{"formula": "Be2CdZnS4", "sg": "P3m1", "xc": "PBEsol", "E_form [eV per atom]": -0.82}